Crystal & Space group & Functional & Net moment [μB/atom] \\
\hline
Sc$_3$Hf$_3$MnTe$_2$ & P-62m & DFT (r2SCAN) & 0.35 \\
KMnVBr$_6$ & C2/c & r²SCAN+U+rVV10 & 0.78 \\
CuNiCoSe$_4$ & Imma & DFT (r2SCAN) & 0.04 \\
Hf$_3$VP$_4$ & P3m1 & DFT (r2SCAN) & 0.00 \\
Sc$_{10}$Ga$_3$Ge$_3$ & P-62m & DFT (r2SCAN) & 0.03 \\
CsIn$_2$NpCl$_6$ & R3 & r²SCAN+rVV10 & 0.40 \\
Ti$_3$SeBr$_7$ & P3 & r²SCAN+U+rVV10 & 0.27 \\
YbYSe$_3$ & Cmcm & r²SCAN+rVV10 & 0.00 \\
NiCoO3 & P-1 & r²SCAN+U & 0.00 \\
La$_4$GaSbO & Cmcm & r²SCAN+rVV10 & 0.21 \\
In$_2$PaBr$_4$Cl$_2$ & C2/m & r²SCAN+rVV10 & 0.11 \\
Zr$_5$Zn$_3$ & I4/mcm & DFT (r2SCAN) & 0.40 \\